BaSrBiInO₆ (#216); r2SCAN meta-GGA; mean Bader basin volume (Ba) 22.6 Å³; mean Bader basin volume (Sr) 18.1 Å³; mean Bader basin volume (Bi) 11.6 Å³; mean Bader basin volume (In) 10.7 Å³; mean Bader basin volume (O) 14.2 Å³
C₁₁H₉FN₂O₅ (#2); r2SCAN+rVV10; electrons per atom (filled shells, N 2p) 3.4; band centre from the valence band top (filled shells, N 2p) -6.01 eV; electrons per atom (filled shells, F 2p) 5.2; band centre from the valence band top (filled shells, F 2p) -6.08 eV